DFT results

At the ωB97M-V//ωB97X-D3(BJ) level, the gas-phase dissociation RuI⁺ → Ru + I⁺ (remark: not checked against measurements; includes a large, rough spin-orbit shift; an atom's spin-orbit lowering may be too small) shows a dissociation energy at 0 K of 5.05 eV.
According to ωB97M-V//ωB97X-D3(BJ), the gas-phase dissociation CF3CH2CHF2⁻ (rearranged) → CHF2CH2CF2⁻ + F (parent molecule: 1,1,1,3,3-pentafluoropropane) (remark: not checked against measurements; the ion is at best metastable) has a dissociation energy at 0 K of 3.69 eV.
According to ωB97M-V//ωB97X-D3(BJ), the gas-phase dissociation GaH2(OEt)⁻ → GaH2⁻ + OEt (remark: not checked against measurements; a structure keeps a stray imaginary mode) has a dissociation energy at 0 K of 2.99 eV.
At the ωB97M-V//ωB97X-D3(BJ) level, the gas-phase dissociation RhCp(C2H4)⁻ → RhCp⁻ + C2H4 (remark: not checked against measurements) shows a dissociation energy at 0 K of 2.20 eV.